## hexagonal O₁₂Re₃Yb in P6₃/m
r2SCAN shifted to the HSE06 gap results
long-wavelength refractive index: 1.78
clamped-ion dielectric permittivity ε(∞): 3.18
refractive index n (λ = 589 nm): 1.81
birefringence Δn at long wavelengths: 0.023
589 nm birefringence: 0.023
Vd: 52

## monoclinic NaO₁₂P₄Sm in P2₁/c
r2SCAN shifted to the HSE06 gap results
long-wavelength refractive index: 1.60
clamped-ion dielectric permittivity ε(∞): 2.56
refractive index n (λ = 589 nm): 1.61
birefringence Δn at long wavelengths: 0.032
589 nm birefringence: 0.033
Vd: 78

## orthorhombic NaO₃Pu in Pnma
r2SCAN shifted to the HSE06 gap results
long-wavelength refractive index: 2.34
clamped-ion dielectric permittivity ε(∞): 5.49
refractive index n (λ = 589 nm): 2.69
birefringence Δn at long wavelengths: 0.100
589 nm birefringence: 0.105
energy at which direct absorption first reaches 1 per micrometre: 2.16 eV

## triclinic Br₈CsH₂Os in P1̄
r2SCAN+rVV10 shifted to the HSE06 gap results
long-wavelength refractive index: 2.29
clamped-ion dielectric permittivity ε(∞): 5.25
refractive index n (λ = 589 nm): 2.55
birefringence Δn at long wavelengths: 0.227
589 nm birefringence: 0.715
energy at which direct absorption first reaches 1 per micrometre: 1.67 eV

## monoclinic CoNa₂O₆Pd₂ in C2/m
r2SCAN+U shifted to the HSE06 gap results
long-wavelength refractive index: 2.45
clamped-ion dielectric permittivity ε(∞): 6.01
refractive index n (λ = 589 nm): 2.76
birefringence Δn at long wavelengths: 0.434
589 nm birefringence: 0.612
energy at which direct absorption first reaches 1 per micrometre: 2.24 eV

## orthorhombic AlBa₂MnS₅ in Cmc2₁
r2SCAN+rVV10 shifted to the HSE06 gap results
long-wavelength refractive index: 2.48
clamped-ion dielectric permittivity ε(∞): 6.13
refractive index n (λ = 589 nm): 2.55
birefringence Δn at long wavelengths: 0.171
589 nm birefringence: 0.135
energy at which direct absorption first reaches 1 per micrometre: 0.81 eV

## Tl2WBr4Cl2 in C2/m
r2SCAN+U+rVV10 shifted to the HSE06 gap results
long-wavelength refractive index: 2.28
clamped-ion dielectric permittivity ε(∞): 5.20
refractive index n (λ = 589 nm): 2.61
birefringence Δn at long wavelengths: 0.134
589 nm birefringence: 0.482
energy at which direct absorption first reaches 1 per micrometre: 2.10 eV

## monoclinic Cl₂IMnTl in P2₁/m
r2SCAN+U+rVV10 shifted to the HSE06 gap results
long-wavelength refractive index: 2.02
clamped-ion dielectric permittivity ε(∞): 4.09
refractive index n (λ = 589 nm): 2.10
birefringence Δn at long wavelengths: 0.041
589 nm birefringence: 0.062
Vd: 18

## Co2Si(P2O7)2 in C2/c
r2SCAN+U shifted to the HSE06 gap results
long-wavelength refractive index: 1.62
clamped-ion dielectric permittivity ε(∞): 2.63
refractive index n (λ = 589 nm): 1.63
birefringence Δn at long wavelengths: 0.031
589 nm birefringence: 0.033
Vd: 72

## AuAlTe2 in Cc
r2SCAN+rVV10 shifted to the HSE06 gap results
long-wavelength refractive index: 2.91
clamped-ion dielectric permittivity ε(∞): 8.47
refractive index n (λ = 589 nm): 3.34
birefringence Δn at long wavelengths: 0.243
589 nm birefringence: 0.458
energy at which direct absorption first reaches 1 per micrometre: 2.24 eV

## monoclinic Ag₂F₈FePb in P2/m
r2SCAN+U shifted to the HSE06 gap results
long-wavelength refractive index: 2.39
clamped-ion dielectric permittivity ε(∞): 5.71
refractive index n (λ = 589 nm): 1.61
birefringence Δn at long wavelengths: 1.550
589 nm birefringence: 0.619
energy at which direct absorption first reaches 1 per micrometre: 0.86 eV

## trigonal P in P3̄m1
r2SCAN+rVV10 shifted to the HSE06 gap results
long-wavelength refractive index: 2.98
clamped-ion dielectric permittivity ε(∞): 8.88
refractive index n (λ = 589 nm): 3.30
birefringence Δn at long wavelengths: 0.660
589 nm birefringence: 0.792
energy at which direct absorption first reaches 1 per micrometre: 2.46 eV
experiment: P (black phosphorus, Cmce): size of the birefringence 0.245 (at 520 nm); P (yellow, I-43m): refractive index 2.1442 (at 589 nm, 298 K)

## trigonal IMgO₆Tl in P312
r2SCAN shifted to the HSE06 gap results
long-wavelength refractive index: 2.08
clamped-ion dielectric permittivity ε(∞): 4.32
refractive index n (λ = 589 nm): 2.20
birefringence Δn at long wavelengths: 0.009
589 nm birefringence: 0.081
energy at which direct absorption first reaches 1 per micrometre: 2.30 eV

## monoclinic F₉K₃Na₂Rh in C2/m
r2SCAN shifted to the HSE06 gap results
long-wavelength refractive index: 1.53
clamped-ion dielectric permittivity ε(∞): 2.34
refractive index n (λ = 589 nm): 1.55
birefringence Δn at long wavelengths: 0.086
589 nm birefringence: 0.146
energy at which direct absorption first reaches 1 per micrometre: 1.69 eV

## cubic Ba₂O₆SnZr in Fm3̄m
r2SCAN shifted to the HSE06 gap results
long-wavelength refractive index: 1.99
clamped-ion dielectric permittivity ε(∞): 3.96
refractive index n (λ = 589 nm): 2.02
Vd: 43
energy at which direct absorption first reaches 1 per micrometre: 6.30 eV
computed excess of the optical onset over the energy gap: 0.45 eV

## rhombohedral Cl₆CsIn₂La in R3
r2SCAN+rVV10 shifted to the HSE06 gap results
long-wavelength refractive index: 1.86
clamped-ion dielectric permittivity ε(∞): 3.45
refractive index n (λ = 589 nm): 1.91
birefringence Δn at long wavelengths: 0.009
589 nm birefringence: 0.010
Vd: 21

## rhombohedral MgPb₄Se₅ in R3̄m
r2SCAN+rVV10 shifted to the HSE06 gap results
long-wavelength refractive index: 3.71
clamped-ion dielectric permittivity ε(∞): 13.8
refractive index n (λ = 589 nm): 4.90
birefringence Δn at long wavelengths: 0.161
589 nm birefringence: 0.344
energy at which direct absorption first reaches 1 per micrometre: 1.54 eV

## Ca3Sn2O7 in Cmcm
r2SCAN shifted to the HSE06 gap results
long-wavelength refractive index: 1.88
clamped-ion dielectric permittivity ε(∞): 3.52
refractive index n (λ = 589 nm): 1.91
birefringence Δn at long wavelengths: 0.034
589 nm birefringence: 0.035
Vd: 38

## orthorhombic Ba₄MnO₈Ru in Cmmm
r2SCAN+U shifted to the HSE06 gap results
long-wavelength refractive index: 2.26
clamped-ion dielectric permittivity ε(∞): 5.13
refractive index n (λ = 589 nm): 2.43
birefringence Δn at long wavelengths: 0.009
589 nm birefringence: 0.035
energy at which direct absorption first reaches 1 per micrometre: 2.00 eV

## cubic BiKNa₂ in Fm3̄m
r2SCAN+rVV10 shifted to the HSE06 gap results
long-wavelength refractive index: 3.07
clamped-ion dielectric permittivity ε(∞): 9.40
refractive index n (λ = 589 nm): 3.62
energy at which direct absorption first reaches 1 per micrometre: 0.62 eV
computed excess of the optical onset over the energy gap: 0.09 eV
energy at which direct absorption first reaches 10 per micrometre: 1.97 eV

## monoclinic Ac₂PmRb₃Se₆ in C2/m
r2SCAN+rVV10 shifted to the HSE06 gap results
long-wavelength refractive index: 2.19
clamped-ion dielectric permittivity ε(∞): 4.80
refractive index n (λ = 589 nm): 2.32
birefringence Δn at long wavelengths: 0.102
589 nm birefringence: 0.135
Vd: 12

## monoclinic ClKO₂V in P2₁/m
r2SCAN+U shifted to the HSE06 gap results
long-wavelength refractive index: 1.71
clamped-ion dielectric permittivity ε(∞): 2.91
refractive index n (λ = 589 nm): 1.74
birefringence Δn at long wavelengths: 0.115
589 nm birefringence: 0.123
Vd: 28

## CdGeN2 in I-42d
r2SCAN shifted to the HSE06 gap results
long-wavelength refractive index: 2.37
clamped-ion dielectric permittivity ε(∞): 5.64
refractive index n (λ = 589 nm): 2.58
birefringence Δn at long wavelengths: 0.020
589 nm birefringence: 0.084
energy at which direct absorption first reaches 1 per micrometre: 2.09 eV

## LiMgPaS4 in Imma
r2SCAN shifted to the HSE06 gap results
long-wavelength refractive index: 2.31
clamped-ion dielectric permittivity ε(∞): 5.34
refractive index n (λ = 589 nm): 2.45
birefringence Δn at long wavelengths: 0.176
589 nm birefringence: 0.210
Vd: 11

## triclinic C₂₂H₂₆Br₂N₂O₂ in P1̄
r2SCAN+rVV10 shifted to the HSE06 gap results
long-wavelength refractive index: 1.79
clamped-ion dielectric permittivity ε(∞): 3.22
refractive index n (λ = 589 nm): 1.85
birefringence Δn at long wavelengths: 0.411
589 nm birefringence: 0.470
Vd: 18

## cubic Fe₄MnO₈Zn in F4̄3m
r2SCAN+U shifted to the HSE06 gap results
long-wavelength refractive index: 2.24
clamped-ion dielectric permittivity ε(∞): 5.04
refractive index n (λ = 589 nm): 2.44
energy at which direct absorption first reaches 1 per micrometre: 2.38 eV
computed excess of the optical onset over the energy gap: 0.43 eV
energy at which direct absorption first reaches 10 per micrometre: 2.88 eV

## NH2TeF5 in P21
r2SCAN+rVV10 shifted to the HSE06 gap results
long-wavelength refractive index: 1.52
clamped-ion dielectric permittivity ε(∞): 2.31
refractive index n (λ = 589 nm): 1.53
birefringence Δn at long wavelengths: 0.036
589 nm birefringence: 0.044
Vd: 55

## Bi2Cu2O2TeS in P4mm
r2SCAN shifted to the HSE06 gap results
long-wavelength refractive index: 3.46
clamped-ion dielectric permittivity ε(∞): 12.0
refractive index n (λ = 589 nm): 4.56
birefringence Δn at long wavelengths: 0.153
589 nm birefringence: 0.221
energy at which direct absorption first reaches 1 per micrometre: 1.11 eV

## orthorhombic AgBr₄MgNa in Imma
r2SCAN+rVV10 shifted to the HSE06 gap results
long-wavelength refractive index: 1.83
clamped-ion dielectric permittivity ε(∞): 3.33
refractive index n (λ = 589 nm): 1.87
birefringence Δn at long wavelengths: 0.018
589 nm birefringence: 0.021
Vd: 29

## monoclinic IrSb₂ in P2₁/c
r2SCAN shifted to the HSE06 gap results
long-wavelength refractive index: 4.41
clamped-ion dielectric permittivity ε(∞): 19.4
refractive index n (λ = 589 nm): 4.80
birefringence Δn at long wavelengths: 0.208
589 nm birefringence: 0.268
energy at which direct absorption first reaches 1 per micrometre: 1.29 eV

## C14H14O3S in P-1
r2SCAN+rVV10 shifted to the HSE06 gap results
long-wavelength refractive index: 1.82
clamped-ion dielectric permittivity ε(∞): 3.31
refractive index n (λ = 589 nm): 1.90
birefringence Δn at long wavelengths: 0.460
589 nm birefringence: 0.607
Vd: 11

## LuSb2O4Cl in P4/mmm
r2SCAN shifted to the HSE06 gap results
long-wavelength refractive index: 2.31
clamped-ion dielectric permittivity ε(∞): 5.33
refractive index n (λ = 589 nm): 2.43
birefringence Δn at long wavelengths: 0.092
589 nm birefringence: 0.053
energy at which direct absorption first reaches 1 per micrometre: 2.51 eV